Computed values

amorphous InGaZnO4 of low density (5.24 g/cm³), In atom (with a share of the trapped electrons; neighbours O at 2.07, 2.11 and 2.12 Å; nearest metal In at 2.77 Å; 1.46 Å from the defect) at an O vacancy (charge 0; the missing O was bonded to 3 In and 1 Zn; nearest metals In at 1.5 Å, In at 2.0 Å, Zn at 2.8 Å, In at 2.8 Å and In at 3.3 Å) / LAK ΔSCF on r²SCAN geometries (remark: not checked against measurements; a learned potential made the glass) / indium 3d core-level binding energy minus its mean value in the film without defects -0.27 eV